{"compound": "Al vacancy on Al/Cu-terminated D513 Cu2Al3(10-10)", "system": "bulk-terminated, minimum-surface-energy termination", "method": "GGA-PBEsol", "remark": "the same calculation in r2SCAN missed its lab check on pure metals' adatoms; its lowest form is Cu vacancy plus Cu on Al's site; a lower form of the defect may exist; this ideal face wouldn't be stable in equilibrium", "migration barrier (along [010]) [eV]": 1.25, "activation energy of diffusion, formation plus migration (along [010], stoichiometric crystal at 300 °C) [eV]": 1.59, "migration barrier counted from the lowest metastable state on its path (along [010]) [eV]": 0.58, "migration barrier (across [010]) [eV]": 2.10, "activation energy of diffusion, formation plus migration (across [010], stoichiometric crystal at 300 °C) [eV]": 2.44, "migration barrier counted from the lowest metastable state on its path (across [010]) [eV]": 1.43}
{"compound": "beta-Si3N4", "system": "vacancy–O defect pair (VN–ON), charge -1, spin 1/2, on the N site with 3 Si at a mean 1.73 Å and the N site with 3 Si at a mean 1.74 Å, about Cs symmetry, nucleus: Si with 3 N at 1.73 to 1.78 Å and 1 Si at 2.33 Å, 2.33 Å from the atom with the most spin, mean of 2 alike", "method": "r²SCAN on HSE06 geometries", "net spin on the atom (in its Voronoi cell) [electrons]": 0.034}
{"compound": "Ge(100)-(2×1), with one Br on each dimer atom", "system": "etch step (*Ge)2(*GeBr)GeBr → the surface without it + GeBr2(g) (GeBr2 leaving, with its neighbour's Br), 1.28 nm² cell", "method": "r²SCAN+rVV10", "remark": "this method missed its lab check on desorption; for the first to leave a perfect terrace", "reaction energy (to the separated products) [eV]": 3.81, "desorption energy of the gaseous product [eV]": 0.87}
{"compound": "clean TiN(100)", "system": "reaction [C2H5O]* + Ru(PhEt)(Et-chd) → [C2H5O]Ru(PhEt)* + Et-chd (Ru(PhEt)(Et-chd) = (1-ethyl-1,4-cyclohexadiene)(ethylbenzene)ruthenium) at a full inhibitor layer of ethanol (bound by EtOH → C2H5O* + ½ H2; 6.7 per nm²), 1.78 nm² slab cell, gas phase at 10 Pa", "method": "transition-state theory on optB88-vdW//r²SCAN+rVV10", "remark": "not checked against measurements; from a constrained structure, not a true saddle; its electronic state is in doubt; with estimated vibrations", "Arrhenius activation energy of the reaction from the adsorbed state (250 °C) [eV]": 5.91, "log10 of the rate constant of the reaction from the adsorbed state in s⁻¹ (250 °C)": -43.0}
{"compound": "Si(111), with one OH on each top Si atom", "system": "etch step (*Si)3Si(OH) + HF(g) → (*Si)3SiF + H2O(g) (HF replacing OH), surface area of 1.15 nm² per cell", "method": "r²SCAN+rVV10", "remark": "this method missed its lab check on barriers", "activation barrier (from the adsorbed state) [eV]": 0.81, "transition-state energy (relative to the separated reactants) [eV]": 0.01, "reverse barrier (from the adsorbed products) [eV]": 0.65}
{"compound": "non-crystalline In–Ga–Zn oxide with [In]:[Ga]:[Zn] = 2:1:2", "system": "In atom (with a share of the trapped electrons; neighbours O at 2.17, 2.17, 2.37, 2.47 and 2.56 Å; nearest metal In at 2.79 Å; 3.9 Å from the defect) at an O vacancy holding one H (charge -1; as H on metal; the missing O was bonded to 1 In, 1 Ga and 1 Zn; nearest metals Ga at 1.9 Å, Zn at 1.9 Å, In at 2.2 Å, In at 3.5 Å and Ga at 3.5 Å)", "method": "LAK ΔSCF on r²SCAN geometries", "remark": "not checked against measurements; a learned potential made the glass; it may ionize in a larger cell; metals trap two of the electrons, and in HSE06 such forms are almost never as stable as charge +1; without the cell's charged background, about 0.2 eV higher per unit of positive charge", "core-level In 3d binding-energy shift (relative to its element's mean in the defect-free film) [eV]": -0.71}
{"compound": "amorphous In-Ga-Zn oxide (In:Ga:Zn = 10:1:1)", "system": "O atom (neighbours Ga at 1.88 Å (which has 5 O), In at 2.18 Å (5 O), In at 2.31 Å (7 O); 2.91 Å from the defect) at an O vacancy holding two H (charge 0; as two H on metals; the missing O was bonded to 3 In and 1 Zn; nearest metals In at 2.1 Å, In at 2.2 Å, Zn at 2.3 Å, In at 3.1 Å and In at 3.2 Å)", "method": "HSE06 on r²SCAN geometries", "remark": "such values missed their lab check; a learned potential made the glass", "quadrupole coupling C_Q of ¹⁷O [MHz]": 3.93, "field-gradient asymmetry η": 0.25}
{"compound": "porous organosilicate glass (SiCOH) with two methyl groups to three Si (modelled as Si27C18O45H54)", "system": "one NH3 molecule, at one cell's lowest site, centred 2.77 Å from the nearest atom of the undisturbed glass, closest contact H to O 2.31 Å", "method": "PBE0-D3(BJ) on r²SCAN+rVV10 geometries", "remark": "not checked against measurements; the glass is a bond-switching model", "solution energy (from the free gas, negative if bound) [eV]": -0.44}
{"compound": "aqueous cleavage of the Si-O bond of Si(OH)2-O in the ring Si(OH)2O(SiH2O)4 (a cluster model of SiO2) by acid hydrolysis with H3O⁺", "system": "explicit solvation by 3 further H2O, 1 mol dm⁻³ etchant, by an associative mechanism", "method": "PBE0-D3(BJ)/SMD//B3LYP-D4", "remark": "this method missed its lab check; probably too high, as the hydronium must stay beside the bond", "Gibbs energy barrier at 25 °C (largest rise from the reactants or any minimum reached first) [kJ/mol]": 86.3, "log10 of the Eyring rate per bond in s⁻¹ (25 °C, 1 mol/L of etchant)": -2.3}
{"compound": "amorphous InGaZnO4", "system": "Ga atom (bonded to 4 O at 1.81 to 1.87 Å) (the higher in coupling of 2 such), pristine, quenched model 5", "method": "LAK on r²SCAN geometries", "remark": "such values missed their lab check; a learned potential made the glass", "quadrupole coupling C_Q of ⁷¹Ga [MHz]": 16.8}
{"compound": "reaction FeOF(g) + e⁻ → FeF⁺(g) + O⁻(g) + e⁻", "method": "PBE0-D3(BJ)//ωB97X-D3(BJ)", "remark": "not checked against measurements; a ground state's spin is unsure", "thermochemical threshold energy at 0 K [eV]": 11.16}
{"compound": "conversion of adsorbed NH3 and adsorbed iodine into adsorbed NH2 and adsorbed HI on Ru(0001)", "method": "harmonic transition-state theory on RPBE//rev-vdW-DF2", "remark": "only an estimate, as no saddle converged", "log10 of the forward rate constant in s⁻¹ (200 °C, per site at unit coverages)": -10.8, "log10 of the forward rate constant in s⁻¹ (300 °C, per site at unit coverages)": -6.9, "log10 of the forward rate constant in s⁻¹ (400 °C, per site at unit coverages)": -4.1, "log10 of the backward rate constant in s⁻¹ (300 °C, per site at unit coverages)": 11.3}
{"compound": "CoSi", "space_group": "P213", "system": "interstitial O, most stable site, O next to 2 Si and 2 Co, O taken from H2O with release of H2", "method": "RPBE on rescaled r²SCAN geometries", "remark": "not checked against measurements", "solution energy (without zero-point energy) [eV]": 3.86, "solution energy (with zero-point energy from r2SCAN) [eV]": 3.69}
{"compound": "free-standing single layer of 1T-ZrS2 with one Zr atom missing", "method": "r²SCAN+rVV10", "most stable charge with Fermi level in mid gap [e]": 0.00}
{"compound": "non-crystalline In–Ga–Zn oxide with [In]:[Ga]:[Zn] = 4:2:3", "system": "Zn atom (bonded to 4 O; 3.28 Å from the defect) at an O vacancy holding two H (charge +2; as one H on metal and a hydroxyl; the missing O was bonded to 4 In; nearest metals In at 2.1 Å, In at 2.3 Å, In at 2.6 Å, In at 2.6 Å and In at 3.3 Å)", "method": "HSE06 on r²SCAN geometries", "remark": "such values missed their lab check; a learned potential made the glass", "quadrupole coupling C_Q of ⁶⁷Zn [MHz]": -19.5}
{"compound": "gaseous CuF2", "system": "name: copper difluoride", "method": "ωB97X-D3(BJ)", "harmonic wavenumber (mode 1 of 4 in ascending order) [cm-1]": 190, "harmonic wavenumber (mode 2 of 4 in ascending order) [cm-1]": 191, "harmonic wavenumber (mode 3 of 4 in ascending order) [cm-1]": 615, "harmonic wavenumber (mode 4 of 4 in ascending order) [cm-1]": 741}
{"compound": "H interstitial near the SiO2/Si(001) interface (model 2)", "system": "within amorphous SiO2, 5.3 Å off interface 1, attached to 1 O in charge state q = +1, to 1 Si in charge state q = -1", "method": "HSE", "remark": "one site in one model", "net spin moment (charge state +1) [μB]": 0.00, "length of the H atom's shortest bond, to O (charge state +1) [Å]": 0.977, "intrinsic atomic orbital (IAO) charge of the H atom (charge state +1) [e]": 0.45}
{"compound": "the gas-phase dissociative ionization e⁻ + SiFBrI2 → SiBrI2 + F⁺ + 2 e⁻", "method": "r²SCAN-D4//ωB97X-D3(BJ)", "remark": "not checked against measurements", "thermochemical threshold energy at 0 K [eV]": 23.58}
{"compound": "4H-SiC", "system": "Si self-interstitial (Si_i), 4H polytype, charge -2, on the Si site with 4 C at 1.88 to 1.89 Å, atom: Si with 2 C at 1.83 to 1.90 Å and 4 Si at 2.03 to 2.56 Å, part of the defect", "method": "r²SCAN ΔSCF", "remark": "such values missed their lab check; the frozen core may make Si's shifts 10 to 20% too large", "core-level Si 2p binding-energy shift (relative to the mean over Si's sites in the perfect crystal) [eV]": -3.17, "initial-state part of the Si 2p shift (relative to the mean over Si's sites in the perfect crystal) [eV]": -2.64, "final-state (screening) part of the Si 2p shift (relative to the mean over Si's sites in the perfect crystal) [eV]": -0.53}
{"compound": "OH-covered a-SiO2 with 4.1 OH sites per nm²", "system": "reaction O-H* + SiH2Me2 → O-SiHMe2* + H2 (first ligand exchange), in-plane supercell area of 1.45 nm²", "method": "transition-state theory on rev-vdW-DF2//r²SCAN+rVV10", "remark": "r2SCAN+rVV10 missed its lab check on barriers; one patch of a glass that a learned potential made", "log10 of the rate of crossing the barrier in s⁻¹ (from the gas at 1 Torr, per free site, 100 °C)": -9.5, "log10 of the rate of crossing the barrier in s⁻¹ (from the gas at 1 Torr, per free site, 200 °C)": -7.2, "log10 of the rate of crossing the barrier in s⁻¹ (from the gas at 1 Torr, per free site, 300 °C)": -5.7, "log10 of the rate of crossing the barrier in s⁻¹ (from the gas at 1 Torr, per free site, 400 °C)": -4.6, "log10 of the rate constant of crossing the barrier in s⁻¹ (from the adsorbed state, 100 °C)": -6.1, "log10 of the rate constant of crossing the barrier in s⁻¹ (from the adsorbed state, 200 °C)": -2.3}
{"compound": "Zr5Ni4Al", "space_group": "P4/m", "system": "cell and coordinates from the r²SCAN meta-GGA", "method": "r²SCAN + spin-orbit coupling + Boltzmann transport with a constant mean free path", "remark": "the same calculation in r2SCAN missed its lab check", "ordinary weak-field Hall coefficient at 295 K (negative if electron-like) (field along a) [×10⁻¹⁰ m³/C]": 5.35, "ordinary weak-field Hall coefficient at 295 K (negative if electron-like) (field along c) [×10⁻¹⁰ m³/C]": 1.60, "ordinary weak-field Hall coefficient at 295 K (negative if electron-like) (averaged over directions) [×10⁻¹⁰ m³/C]": 4.10}
{"compound": "wz-GaN:Mg,Ti with 16.7% Mg and 16.7% Ti as percentages of all cation sites", "system": "no applied stress, one SQS realization with cell contents Ga32Mg8Ti8N48", "method": "r²SCAN", "remark": "not checked against measurements", "lattice constant a [Å]": 3.235, "lattice constant c [Å]": 5.188}
{"compound": "amorphous In-Ga-Zn oxide (In:Ga:Zn = 1:1:4)", "system": "Zn atom (bonded to 5 O; 3.31 Å from the defect) at interstitial H (charge -1; as a hydroxyl; nearest metals Zn at 2.3 Å, In at 2.6 Å, Ga at 2.7 Å, In at 2.8 Å and Ga at 2.8 Å)", "method": "r²SCAN", "remark": "such values missed their lab check; a learned potential made the glass; it may ionize in a larger cell; metals trap two of the electrons, and in HSE06 such forms are almost never as stable as charge +1", "quadrupole coupling C_Q of ⁶⁷Zn [MHz]": -17.0, "field-gradient asymmetry η": 0.13}
{"compound": "CCHCHCHC adsorbed on Al-terminated γ-TiAl(110)", "method": "optB88-vdW//rev-vdW-DF2", "remark": "the same calculation in rev-vdW-DF2 missed its lab check", "formation energy (against CH4(g) and H2(g)) [eV]": 4.77}